DFT results

Compound & System & Functional & Remark & d(S–H) [angstrom] & d(S–C) [angstrom] & Adsorbate–substrate bond distance d(S–Ru) [angstrom] & H-bond distance between its own H and the accepting O atom [angstrom] & z coordinate relative to the highest non-hydrogen atom of the slab without adsorbate [angstrom] \\
\hline
(2×2)-O_hcp/Ru(0001) at θ_O = 0.25 & S atom (bonded to H and C, and to Ru of the surface; donating an H bond to O) of intact adsorbed PhSH, coverage 0.99 per nm² & r²SCAN+rVV10 & at best metastable, as a reacted form is lower & 1.35 & 1.78 & 2.40 & 2.22 & 1.2 \\